Calculated properties

At the r2SCAN level, a Zn atom (bonded to 4 O at 1.84 to 2.09 Å) in a-Ga-Zn-O (cation ratio Ga:Zn = 1:5) (defect-free, quenched sample 5) (remark: such values missed their lab check; a learned potential made the glass) shows a nuclear quadrupole coupling constant C_Q of ⁶⁷Zn of -29.2 MHz and an electric-field-gradient (EFG) asymmetry η of 0.87.
According to r2SCAN, a Zn atom (neighbours O at 1.88, 1.98 and 2.01 Å; H at 1.68 Å; nearest metal Zn at 2.88 Å; 1.68 Å from the defect) at an O vacancy with two H 4.1 and 4.2 Å away (charge 0; as two H on metals; the missing O was bonded to 4 In; the metals nearest to the vacant site are In at 2.3 Å, In at 2.6 Å, In at 2.6 Å, In at 2.8 Å and Zn at 3.0 Å) in a-In-Zn-O (cation ratio In:Zn = 1:2) (remark: such values missed their lab check; a learned potential made the glass) has a nuclear quadrupole coupling constant C_Q of ⁶⁷Zn of 14.4 MHz and an electric-field-gradient (EFG) asymmetry η of 0.68.